DFT results

r2SCAN+rVV10 predicts that a freestanding (001)-oriented HfO$_{2}$ thin film 6 cation layers thick, cut from the ferroelectric orthorhombic Pca2_1 phase (polar c axis, 3 H$_{2}$O adsorbed on each surface per 26 Å² cell, surfaces labeled by the as-cut polarization) (remark: not checked against measurements; the film left that phase as it relaxed, and what it became depends on the search) has a mean bond length of oxygen with 3 cation neighbours on the negatively polarised face of 2.07 Å, a mean atoms-in-molecules (AIM) charge per O atom bonded to 3 cations at the negative (P−) polar face of -1.29 e and a mean Bader charge of H2O bound to no cations (at the polarization's negative face) of -0.02 e.